| crystal | symmetry | functional | formation energy [eV per atom] |
|---|---|---|---|
| CaLaPd2As2 | P-3m1 | MS-PBEl | -1.17 |